Computed values

## ordered Ba<sub>0.5</sub>Sr<sub>0.5</sub>O (R-3m, no. 166), biaxially strained by -3.6% in the (11-20) plane
HSE06@PBE results
theoretical E<sub>g</sub>: 3.82 eV